Simulation summary

Os (P63/mmc), Ca on Os's site at the I2 stacking fault on (0001)
functional: r²SCAN
Bader charge of Ca (on the site nearest the fault plane): 1.19 e
distance from Ca to its nearest atom (on the site nearest the fault plane): 2.806 Å
Bader charge of Ca (far from the fault): 1.15 e
distance from Ca to its nearest atom (far from the fault): 2.765 Å
relaxation volume (far from the fault): 6.8 Å³